RPBE predicts that Ru diffusion along the Σ11 (113)[1-10] symmetric tilt grain boundary in fcc Rh (remark: the same calculation in r2SCAN missed its lab check) has a migration barrier of the pair of substitutional Ru and a vacancy on Rh sites (along [1-10]) of 0.99 eV.